{"formula": "Al3In2As5", "sg": "Cm", "case": "(010) face, 4.1 Å film", "xc": "HISS", "ionization energy [eV]": 6.12}
{"formula": "InNa4Br5", "sg": "I4/m", "case": "(100) face, 19.2 Å film", "xc": "DFT-PBEsol", "ionization energy [eV]": 4.20}
{"formula": "Ca3N2 (tricalcium dinitride)", "sg": "P-3m1", "case": "(11-20) face, 9.6 Å film", "xc": "DFT-PBEsol", "ionization energy [eV]": 2.92}
{"formula": "AgBi2S3Cl", "sg": "P21/m", "case": "(010) surface, 4.0 Å film", "xc": "LAK", "ionization energy [eV]": 5.58}
{"formula": "Ag2GeS2Se", "sg": "Cmc2_1", "case": "(110) face, 6.0 Å film", "xc": "DFT-PBEsol", "ionization energy [eV]": 5.66}
{"formula": "Mo3W2S9Se", "case": "2D slab", "xc": "TASK", "remark": "doubtful", "ionization energy [eV]": 5.75}
{"formula": "SrTiF6", "sg": "R-3m", "case": "(11-20) surface, 14.3 Å film", "xc": "DFT (LDA)", "ionization energy [eV]": 9.42}
{"formula": "K6O2Se", "sg": "P-31m", "case": "(11-20) face, 10.3 Å film", "xc": "DFT (r2SCAN)", "ionization energy [eV]": 1.95}
{"formula": "WYN3", "sg": "C2/m", "case": "(010) face, 3.6 Å film", "xc": "HSE12s", "ionization energy [eV]": 5.77}
{"formula": "Bi2AgS3F", "sg": "P2_1/m", "case": "(010) face, 3.9 Å film", "xc": "DFT-PBEsol", "ionization energy [eV]": 5.48}
{"formula": "SnPt3S2Se6", "case": "sheet", "xc": "r²SCAN+D3(BJ)", "remark": "doubtful", "ionization energy [eV]": 5.88}
{"formula": "In5N2P3", "sg": "Cm", "case": "(010) surface, 5.8 Å film", "xc": "hybrid DFT (HSE06)", "ionization energy [eV]": 5.66}